Calculated properties

PET-OMAD-S (machine-learned potential) predicts that magnesium palladium bismuth arsenide (Mg6Pd8BiAs) (P2/m) has a volume of 16.1 Å³ per atom.

PBEsol predicts that Cu2MgCl4 (Aem2) (at 0.5 GPa) has a volume of 21.1 Å³ per atom.